According to TM, Zr4AsSe3S2 (C2/m) (remark: doubtful: it includes the strain energy of another functional's geometry) has a ΔE_mix vs. C2/m Zr4AsSe5 and C2/m Zr4AsS5 of -2.713 meV per atom.